alpha-Al2O3, La at the Al position complexed with Ga at the Al position (LaAl–GaAl), charge -1, spin 1/2, about C1 symmetry, nucleus: O with 3 Al at 1.84 to 1.97 Å, 2.28 Å from the atom with the most spin | PBEsol on HSE06 geometries (remark: this charge is never the stable one) | ¹⁷O A_iso: -49.0 MHz | uniaxial hyperfine constant b of the oxygen-17 nucleus (A∥ = a + 2b): -4.93 MHz | ¹⁷O NQCC: 2.64 MHz | spin density integrated over the atom's Voronoi cell: 0.038 electrons
ferroelectric orthorhombic HfO2, Ti at the Hf position complexed with Mg at the Hf position (TiHf–MgHf), charge -1, spin 1/2, about C1 symmetry, nucleus: O with 3 Hf at 2.03 to 2.22 Å, 2.58 Å from the atom with the most spin | DD-PBE0 on HSE06 geometries (remark: this charge is never the stable one; the electron may be partly the host's own) | ¹⁷O A_iso: -12.9 MHz | uniaxial hyperfine constant b of the oxygen-17 nucleus (A∥ = a + 2b): -13.2 MHz | ¹⁷O NQCC: 2.02 MHz | spin density integrated over the atom's Voronoi cell: 0.075 electrons
baddeleyite (O2Zr), N at the O position complexed with Ge at the Zr position (NO–GeZr), charge 0, spin 1/2, on the O site with 3 Zr at a mean 2.09 Å, about C1 symmetry, nucleus: O with 3 Zr at 2.03 to 2.17 Å, 3.01 Å from the atom with the most spin | PBEsol on HSE06 geometries (remark: this charge is never the stable one) | ¹⁷O A_iso: -3.51 MHz | uniaxial hyperfine constant b of the oxygen-17 nucleus (A∥ = a + 2b): -3.99 MHz | ¹⁷O NQCC: -0.69 MHz | spin density integrated over the atom's Voronoi cell: 0.026 electrons
HfZrO4 (space group Pc), Mn on Hf's site, polar orthorhombic phase, Hf and Zr in alternate (001) planes, charge -1, spin 2, about C1 symmetry, nucleus: O with 1 Mn at 1.93 Å, 1 Hf at 2.14 Å and 1 Zr at 2.19 Å, 1.93 Å from the atom with the most spin | r2SCAN on HSE06 geometries (remark: in a test radical the isotropic part was over 25% off the all-electron value) | ¹⁷O A_iso: -0.80 MHz | uniaxial hyperfine constant b of the oxygen-17 nucleus (A∥ = a + 2b): 2.31 MHz
beta-Ga2O3, In at the Ga position complexed with Fe at the Ga position (InGa–FeGa), charge 0, spin 5/2, on the Ga site with 6 O at a mean 2.00 Å and the Ga site with 6 O at a mean 2.00 Å, about C1 symmetry, nucleus: O with 2 Ga at 1.84 Å and 1 Fe at 1.97 Å, 1.97 Å from the atom with the most spin | HSE | ¹⁷O A_iso: -15.8 MHz | uniaxial hyperfine constant b of the oxygen-17 nucleus (A∥ = a + 2b): -1.93 MHz | ¹⁷O NQCC: 6.01 MHz | EFG asymmetry parameter η: 0.14 | spin density integrated over the atom's Voronoi cell: 0.104 electrons | atomic s spin population ρs (PAW sphere): 0.009 electrons
wurtzite OZn, Rh at the Zn position (RhZn), charge 0, spin 3/2, about C3v symmetry, nucleus: O with 3 Zn at 1.96 Å and 1 Rh at 2.12 Å, 2.12 Å from the atom with the most spin, mean of 3 alike | r2SCAN on HSE06 geometries (remark: in a test radical the isotropic part was over 25% off the all-electron value) | ¹⁷O A_iso: -23.5 MHz | uniaxial hyperfine constant b of the oxygen-17 nucleus (A∥ = a + 2b): -5.00 MHz
anatase O2Ti (space group I41/amd), Ni at the Ti position (NiTi), charge -2, spin 1, about D2d symmetry, nucleus: O with 2 Ti at 1.83 to 1.91 Å and 1 Ni at 2.01 Å, 2.01 Å from the atom with the most spin, mean of 4 alike | r2SCAN on HSE06 geometries (remark: in a test radical the isotropic part was over 25% off the all-electron value) | ¹⁷O A_iso: -24.3 MHz | uniaxial hyperfine constant b of the oxygen-17 nucleus (A∥ = a + 2b): -3.33 MHz
MgO (space group Fm-3m), B on Mg's site next to Sc on Mg's site, charge -1, spin 1/2, about Cs symmetry, nucleus: O with 5 Mg at 2.05 to 2.21 Å and 1 Sc at 2.13 Å, 2.96 Å from the atom with the most spin | HSE | ¹⁷O A_iso: -16.9 MHz | uniaxial hyperfine constant b of the oxygen-17 nucleus (A∥ = a + 2b): -4.33 MHz | ¹⁷O NQCC: -1.25 MHz | EFG asymmetry parameter η: 0.38 | spin density integrated over the atom's Voronoi cell: 0.032 electrons | atomic s spin population ρs (PAW sphere): 0.002 electrons
cubic O3Y2, Zr at the Y position complexed with Hf at the Y position (ZrY–HfY), charge +1, spin 1/2, on the Y site with 6 O at a mean 2.28 Å and the Y site with 6 O at a mean 2.28 Å, about C1 symmetry, nucleus: O with 4 Y at 2.23 to 2.30 Å, 4.45 Å from the atom with the most spin | PBEsol on HSE06 geometries | ¹⁷O A_iso: -9.78 MHz | uniaxial hyperfine constant b of the oxygen-17 nucleus (A∥ = a + 2b): -2.73 MHz | ¹⁷O NQCC: -0.77 MHz | spin density integrated over the atom's Voronoi cell: 0.051 electrons